Computed values

reaction IrCp(CO)* → Ir(CO)* + (Cp)* on Ir(100) / harmonic transition-state theory on optB88-vdW//rev-vdW-DF2 (remark: the same calculation in rev-vdW-DF2 missed its lab check on barriers) / log10 of the reverse rate constant in s⁻¹ at 300 °C, per site at unit coverages: 1.0